First-principles data

regular O atom (as a self-trapping site) near the interface of amorphous Al2O3 on amorphous InGa3Zn2O8, at a depth of 1.9 Å in amorphous Al₂O₃ from interface 2, 2-fold coordinated by Al by HISS (remark: one site in one model; the same calculation in HSE06 missed its lab check) → transition level above valence band of amorphous InGa3Zn2O8 (+2/+1) 1.36 eV, transition level above valence band of amorphous InGa3Zn2O8 (+1/0) 1.30 eV
N on O's site near the interface of amorphous HfO2 on amorphous InGa3Zn2O8, 6.4 Å into the amorphous InGa3Zn2O8 from interface 1, at a site bonded to 2 Ga + 1 In by TASK (remark: one site in one model; the same calculation in HSE06 missed its lab check) → transition level above valence band of amorphous InGa3Zn2O8 (0/-1) 1.04 eV